{"compound": "rhombohedral Li20Al4H7F25", "space_group": "R3", "method": "r2SCAN", "ΔHf [eV atom⁻¹]": -2.70}
{"compound": "bixbyite-type Pr2O3", "method": "r2SCAN", "ΔHf [eV atom⁻¹]": -3.55, "experimental value": "formation enthalpy = -432.5 kcal/mol (cubic, 298 K)"}
{"compound": "monoclinic GdZn2CoN16H32Cl8", "space_group": "P2/m", "method": "r2SCAN+rVV10", "ΔHf [eV atom⁻¹]": -0.51}
{"compound": "monoclinic NaTiS4", "space_group": "C2/c", "method": "r2SCAN", "ΔHf [eV atom⁻¹]": -1.01}
{"compound": "rhombohedral Li12Al13O26", "space_group": "R-3", "method": "r2SCAN", "ΔHf [eV atom⁻¹]": -2.92}
{"compound": "LaCu7In6O14", "space_group": "R-3", "method": "HSE06", "ΔHf [eV atom⁻¹]": -1.36}
{"compound": "monoclinic Li8Th3ZrTe12", "space_group": "P2", "method": "r2SCAN", "ΔHf [eV atom⁻¹]": -1.26}
{"compound": "Pd2PtBi2Sb", "space_group": "P63/mmc", "method": "r2SCAN+rVV10", "ΔHf [eV atom⁻¹]": -0.33}
{"compound": "trigonal GaSb5", "space_group": "P3m1", "method": "r2SCAN+rVV10", "ΔHf [eV atom⁻¹]": -0.02}
{"compound": "trigonal KHf2Ta6C4Se8", "space_group": "P-3m1", "method": "r2SCAN", "ΔHf [eV atom⁻¹]": -1.05}
{"compound": "orthorhombic Ca2Cu2Ga", "space_group": "Immm", "method": "r2SCAN", "ΔHf [eV atom⁻¹]": -0.30}
{"compound": "tetragonal La7O8Te2", "space_group": "I4mm", "method": "r2SCAN+D4", "ΔHf [eV atom⁻¹]": -3.36}
{"compound": "LaRh", "space_group": "Cmcm", "method": "r2SCAN", "ΔHf [eV atom⁻¹]": -0.77, "experimental value": "formation enthalpy = -0.584 eV/atom (298 K, high temperature calorimetry)"}
{"compound": "orthorhombic SrSn2O3", "space_group": "Ibca", "method": "HSE06", "ΔHf [eV atom⁻¹]": -1.83}
{"compound": "tetragonal K4TeSe", "space_group": "P4/mmm", "method": "r2SCAN+rVV10", "ΔHf [eV atom⁻¹]": -1.24}
{"compound": "orthorhombic CdZn(NH2)F3", "space_group": "Pmn21", "method": "HSE06", "ΔHf [eV atom⁻¹]": -1.48}
{"compound": "rhombohedral Na2NiTeO6", "space_group": "R-3", "method": "r2SCAN+rVV10", "ΔHf [eV atom⁻¹]": -1.46}
{"compound": "trigonal Rb4InHf2ZrSbO12", "space_group": "P3m1", "method": "r2SCAN", "ΔHf [eV atom⁻¹]": -2.61}
{"compound": "tetragonal SrNd2Ga2O7", "space_group": "P42/mnm", "method": "r2SCAN", "ΔHf [eV atom⁻¹]": -2.95}
{"compound": "Hg2ZnS3", "space_group": "Cmc21", "method": "r2SCAN", "ΔHf [eV atom⁻¹]": -0.46}
{"compound": "BiSiAsO5", "space_group": "R3", "method": "r2SCAN", "ΔHf [eV atom⁻¹]": -1.80}
{"compound": "cubic Zn4Te3Se", "space_group": "P-43m", "method": "r2SCAN+rVV10", "ΔHf [eV atom⁻¹]": -0.59}
{"compound": "cubic Cu4TiTe4", "space_group": "P-43m", "method": "r2SCAN", "ΔHf [eV atom⁻¹]": -0.34}
{"compound": "α-LiGaO2", "space_group": "R-3m", "method": "r2SCAN", "ΔHf [eV atom⁻¹]": -2.18}
{"compound": "orthorhombic CdMn3Si2O8", "space_group": "Pmn21", "method": "r2SCAN+U", "ΔHf [eV atom⁻¹]": -2.44}
{"compound": "tetragonal FrRu2P2", "space_group": "P4/nmm", "method": "r2SCAN", "ΔHf [eV atom⁻¹]": -0.35}
{"compound": "monoclinic Cs24Th11PoSe36", "space_group": "Cm", "method": "HSEsol", "ΔHf [eV atom⁻¹]": -1.66}
{"compound": "Hf4PdAu", "space_group": "Cmmm", "method": "r2SCAN", "ΔHf [eV atom⁻¹]": -0.48}
{"compound": "tetragonal Ba5FeMo4O20", "space_group": "I41/a", "method": "r2SCAN+U", "ΔHf [eV atom⁻¹]": -2.46}
{"compound": "monoclinic Cs2HgSnSe4", "space_group": "C2/c", "method": "r2SCAN+rVV10", "ΔHf [eV atom⁻¹]": -0.91}
{"compound": "NiTi2Mo7S18", "space_group": "Cm", "method": "r2SCAN", "ΔHf [eV atom⁻¹]": -1.00}
{"compound": "CaGe", "space_group": "P21/c", "method": "r2SCAN", "ΔHf [eV atom⁻¹]": -0.69}